Crystal & Symmetry & System & Method & Remark & Result \\
\hline
Ca3SiO & #74 & uniaxial [010] strain of -1% & HSE06 & - & longest Si–neighbour distance in the first coordination sphere 3.602 Å; mean transverse normal strain 0.184 % \\
Hf3ZrO8 & #121 & - & r²SCAN & doubtful: two programs disagree under PBEsol & ε(0) 91.9 \\
Pu2O2Se & #164 & - & HSE06 & - & max. atomic spin moment m_s 4.326 μB \\
In4GeO4 & Cmc21 & - & SevenNet-l3i5 (machine-learned potential) & - & shear modulus (VRH average) 12.45 GPa; polycrystalline Young's modulus (Hill) 33.88 GPa; Poisson's ratio (Hill) 0.361; v_L (polycrystal) 3.467 km/s; isotropic aggregate V_S 1.618 km/s; Debye temperature derived from elastic moduli 190.4 K \\
Hg2Cd3S3Se2 & #44 & - & mBJ & - & calculated E_g^dir 1.355 eV \\
Zr2TeSe & P-6m2 & - & BEEF-vdW & - & volume per atom 22.2 Å³ per atom \\
Na2HgBr4 & #65 & - & PET-OMat-S (machine-learned potential) & - & volume per atom 31.1 Å³ per atom \\
As4Se2S3 & #15 & - & r²SCAN+D3(BJ) & doubtful & k at 589 nm 0.896 \\
Pb2SSe & - & two-dimensional crystal, biaxial in-plane strain ε = +1.6% & PBEsol & - & electron band mass 0.15 mₑ \\
TaW2C2 & #194 & - & LAK & doubtful: it includes the strain energy of another functional's geometry & E_form 0.06 eV/atom \\
CaPdAgPb2 & #119 & - & rMS-RPBEl & - & volume per atom 26.2 Å³ per atom \\
Bi2RuFeO6 & P4/mmm & - & MS2 & doubtful: the run may have ended in a false, metastable or unconverged electronic or spin state & magnetic moment per atom 0.21 μB per atom \\
Pd3Te8 & #148 & uniaxial [0001] strain of +0.8% & r²SCAN & - & volume per atom 25.6 Å³ per atom \\
IrBiSe & #198 & uniaxial [111] strain of -1.6% & HSE06 & - & calculated bandgap 1.14 eV \\
Mn2Fe3Pt5 & #123 & - & r²SCAN & not the ground state & magnetic moment per atom 1.98 μB per atom \\
Ga3AlSbAs3 & P3m1 & - & GFN1-xTB (tight binding) & - & elastic tensor component C44 20.07 GPa; Poisson's ratio (Hill) 0.305; theoretical Vickers hardness (H_v, empirical model) 3.903 GPa; v_L (polycrystal) 4.332 km/s; isotropic aggregate V_S 2.294 km/s; Debye temperature derived from elastic moduli 262.4 K \\
hexagonal-diamond Ge & P63/mmc & +4.5% biaxial strain in the (11-20) plane, other dimensions held & GFN1-xTB (tight binding) & - & strain energy 43.00 meV atom⁻¹; mean in-plane stress σ_∥ (positive = tensile) 5.449 GPa \\
Os4Ni5 & #139 & - & PBEsol & - & bulk modulus B_0 300 GPa \\
In2SnGeGa2Se6 & Amm2 & - & CHGNet 0.3.0 (machine-learned potential) & - & volume per atom 25.4 Å³ per atom \\
Cs2KMoCl6 & #225 & - & LDA & doubtful: the result may have an error that comes from the set-up or the analysis & max. atomic spin moment m_s 1.931 μB \\
Zr5MoCu2 & #139 & - & EAM (force field) & doubtful: it relaxed to a cell whose proportions differ from the given one's by over 8%; without LO-TO splitting & highest phonon wavenumber at q = 0 (without LO–TO splitting) 233 cm⁻¹ \\
Zn5Te2SSe2 & #1 & P1 chemical order, 50% hetero-pairs & r²SCAN & - & volume per atom 24.2 Å³ per atom \\
Rb4F3Br & #47 & cell parameters taken from Cs4F3Br & HSE06 & - & calculated bandgap 5.33 eV \\
RhCo7 & Fm-3m & - & RPA@PBEsol & doubtful: it includes the strain energy of another functional's geometry & E_form 0.03 eV/atom \\